First-principles data

monoclinic C₁₀H₂I₂O₂S₂ (P2₁/c, monoclinic), 6 GPa | r²SCAN+D4 | mh* (harmonic average over directions) 2.282 mₑ
monoclinic HfSi₃O₈ (C2/m, monoclinic) | revTPSS | mh* (harmonic average over directions) 1.487 mₑ
monoclinic C₃H₃BrN₂O₃ (P2₁/m, monoclinic) | rVV10 (remark: doubtful) | mh* (harmonic average over directions) 2.892 mₑ
orthorhombic RbNaBi₂Ti₄O₁₂ (Amm2, orthorhombic), in the KNaBi₂Ti₄O₁₂ lattice | r2SCAN meta-GGA (remark: doubtful) | mh* (harmonic average over directions) 1.515 mₑ
orthorhombic potassium silver oxide (KAgO₂) (Pmmm, orthorhombic) | PBEsol+D3(BJ) | mh* (harmonic average over directions) 1.666 mₑ
monoclinic C₁₄H₈Te₂ (P2₁/c, monoclinic) | r²SCAN+D4 | mh* (harmonic average over directions) 2.038 mₑ
rhombohedral barium tin oxide (BaSnO₃) (R3̄, rhombohedral), 10 GPa | DFT (PBEsol) (remark: doubtful) | mh* (harmonic average over directions) 1.803 mₑ
triclinic K₂Sn₄SeS₇ (P1, triclinic), (010) in-plane biaxial strain of +3% | DFT (PBEsol) (remark: doubtful) | mh* (harmonic average over directions) 2.689 mₑ
triclinic C₆H₈B₂Se₄ (P1̄, triclinic) | r²SCAN+D3(BJ) (remark: doubtful) | mh* (harmonic average over directions) 2.557 mₑ
tetragonal Cs₂GeCl₂At₂ (I4/mmm, tetragonal), in the Cs₂SnCl₂At₂ lattice | DFT (PBEsol) | mh* (harmonic average over directions) 0.774 mₑ | isotropic shear modulus μ (Hill approximation) 4.74 GPa | VRH Young's modulus 11.91 GPa | C11 22.15 GPa | C12 8.20 GPa
triclinic In₃GaTeSe₂S (P1, triclinic) | rev-vdW-DF2 (remark: doubtful: the gap is so narrow that the bands may be inverted) | mh* (harmonic average over directions) 0.130 mₑ
monoclinic silver zinc gallium sulfide (AgZnGaS₃) (Cm, monoclinic), +2% (001) biaxial strain, out-of-plane dimension fixed | r2SCAN meta-GGA (remark: doubtful) | mh* (harmonic average over directions) 1.208 mₑ
GeI4 (I-42m), at 6 GPa | TASK | mh* (harmonic average over directions) 0.466 mₑ
rhombohedral lithium iron fluoride (LiFeF₆) (R3̄, rhombohedral) | DFT (PBEsol) (remark: doubtful) | mh* (harmonic average over directions) 8.644 mₑ | Hill-averaged Poisson ratio 0.274
monoclinic C₁₈H₁₀Cl₂N₂ (P2₁/c, monoclinic) | rVV10 | mh* (harmonic average over directions) 3.177 mₑ
tetragonal SrB₂S₄ (I4/m, tetragonal) | r2SCAN meta-GGA | mh* (harmonic average over directions) 0.952 mₑ | isotropic shear modulus μ (Hill approximation) 14.19 GPa | VRH Young's modulus 37.39 GPa | energy relative to the R3̄ phase 52.37 meV/atom | Hill-averaged Poisson ratio 0.318
monoclinic C₂₄H₁₆S₂ (P2₁/c, monoclinic) | DFT-LDA | mh* (harmonic average over directions) 2.783 mₑ
tetragonal barium sodium hafnium selenide (BaNa₂HfSe₄) (I4̄2m, tetragonal) | DFT-LDA | mh* (harmonic average over directions) 0.898 mₑ
cubic thallium tin fluoride (Tl₂SnF₆) (Fm3̄m, cubic) | DFT (PBEsol) (remark: doubtful) | mh* (harmonic average over directions) 1.343 mₑ
trigonal La₂STeH₂ (P3̄m1, trigonal), uniaxially strained by +1% along [11̄00] | DFT (PBEsol) (remark: doubtful) | mh* (harmonic average over directions) 0.626 mₑ
tetragonal BST50 (BaSrTi₂O₆) (P4/mmm, tetragonal), in the BaSrZr₂O₆ lattice | DFT (PBEsol) (remark: doubtful) | mh* (harmonic average over directions) 1.279 mₑ
tetragonal lead lanthanum niobium oxide (PbLa₂Nb₂O₉) (I4/mmm, tetragonal) | DFT (PBEsol) | mh* (harmonic average over directions) 0.969 mₑ
Sc2GeO4 (R-3m), at 1.5 GPa | r2SCAN meta-GGA | mh* (harmonic average over directions) 2.303 mₑ
triclinic C₁₉H₁₄F₆N₂ (P1̄, triclinic), 1 GPa | rVV10 (remark: doubtful) | mh* (harmonic average over directions) 3.832 mₑ